Task: estimate the HSE06 hybrid DFT result for CaZn2Cl6 (C2/m).
Answer: calculated monolayer band gap 5.75 eV

Q: What does HSE06 hybrid DFT give for BiInS$_2$Se (P2$_1$/m)?
A: The calculated monolayer band gap is 2.28 eV.

Task: estimate the HSE06 hybrid DFT result for SnS2 (R-3m).
Answer: calculated monolayer band gap 2.46 eV

Task: estimate the HSE06 hybrid DFT result for ordered SnSe$_{0.5}$S$_{0.5}$ (Pmc2$_1$).
Answer: calculated monolayer band gap 1.83 eV

Task: estimate the HSE06 hybrid DFT result for CaSn3Cl8 (R-3m).
Answer: calculated monolayer band gap 3.59 eV

Q: What does r2SCAN+rVV10 give for BiAlSe3 (Ama2)?
A: The calculated monolayer band gap is 2.15 eV, the calculated minimum vertical band gap of the free-standing layer is 2.37 eV and the calculated monolayer band gap with spin-orbit coupling is 1.49 eV.

Q: What does HSE06 hybrid DFT give for UH8C14O6 (C2/m, No. 12)?
A: The calculated monolayer band gap is 3.36 eV.

Task: estimate the HSE06 hybrid DFT result for GaS (R$\bar{3}$m).
Answer: calculated monolayer band gap 3.46 eV

Task: estimate the HSE06 hybrid DFT result for Cl$_2$GePm$_2$ (R$\bar{3}$m) (remark: 4f levels left out).
Answer: calculated monolayer band gap 0.50 eV

Task: estimate the HSE06 hybrid DFT result for At$_2$Ce$_2$Ge (P$\bar{3}$m1).
Answer: calculated monolayer band gap 0.75 eV

Q: What does HSE06 hybrid DFT give for Ga$_2$Mg$_2$S$_3$Se$_2$ (P$\bar{3}$m1)?
A: The calculated monolayer band gap is 2.73 eV.

Task: estimate the HSE06 hybrid DFT result for InTe$_3$Y (Ama2).
Answer: calculated monolayer band gap 1.61 eV